Calculated properties

1. AuMnF<sub>4</sub> (gold manganese fluoride) [I4/mcm, No. 140]: PBE+U magnetic moment 0.7 μ_B/atom